Ta3N5 in the amorphous state, reaction Ta-N + HCl → Ta-Cl + H-N of one molecule with one Ta-N bond, state: product, site: one 1.89 Å bond selected for low TS energy, attacked Ta neighbours: 5 N, leaving N neighbours: 3 Ta, angles to the bond at N: 93°, 172° by r²SCAN+rVV10 (remark: a learned potential made the glass; other bonds change too; the molecule splits at another bond first; the attacked bond doesn't fully break) -> r(Ta_attacked–N_leaving) 2.02 Å, separation between the Ta under attack and the incoming molecule's Cl 2.45 Å, separation of the migrating hydrogen from the molecule-derived chlorine 3.28 Å, separation between the departing nitrogen and the hydrogen being transferred 1.04 Å
3C-SiC in F-43m, P on Si's site next to interstitial H, 3C polytype, charge +1, spin 1/2, about C3v symmetry, nucleus: P with 1 H at 1.72 Å and 3 C at 1.77 Å, part of the defect and with the most spin by DD-PBE0 on HSE06 geometries (remark: this charge is never the stable one) -> integrated spin magnetization in the atom's Voronoi volume 0.354 electrons
interstitial H near the Si(001)/Si2N2O interface, 5.6 Å on the Si side of interface 1, coordinated by 2 Si at charge +1 and by 1 Si at charge -1 by DFT-r2SCAN (remark: one site in one model; a metastable level in HSE06; its depth differs with its charge; the same calculation in HSE06 missed its lab check) -> 0/-1 CTL with respect to the VBM of Si 0.51 eV
gas-phase reaction Mo(OH)3Cl2 + H2O → Mo(OH)4Cl + HCl by ωB97X-D3(BJ) -> length of the newly formed Mo–O bond in the first product 1.85 Å, BO_Mayer(Mo–O) of the new bond in product 1 1.06, Hirshfeld stockholder charge on the first product's molybdenum atom 0.92 e, length of the newly formed H–Cl bond in the second product 1.28 Å, MBO of the newly formed H–Cl bond in product 2 0.99